compound  symmetry  method  result
Cu6Te3Se  R3  DFT (r2SCAN)  lowest zone-center optical phonon frequency (negative if imaginary) 46.39 cm⁻¹
CaIrSn  P4/nmm  DFT (r2SCAN)  a-axis lattice constant 4.424 Å; c lattice constant 7.090 Å; calculated density 8.402 g/cm³; mean nearest-neighbour (NN) spacing 2.823 Å; minimum distance from Ir to its nearest neighbors 2.686 Å; longest Ir–neighbour distance in the first coordination sphere 2.686 Å